Crystal & System & Method & Vertical offset Δz from the highest non-H atom of the pre-adsorption surface [angstrom] \\
\hline
β-Si$_3$N$_4$ (0001) with surface densities of 6.0 nm⁻² for NH$_2$ and 6.0 nm⁻² for NH & O atom (in a molecule with no bond to the surface; bonded to C and Hf; O-C 1.42 Å, O-Hf 1.91 Å) of intact adsorbed Hf(OtBu)4, coverage 0.67 per nm² & r2SCAN+rVV10 & 5.7 \\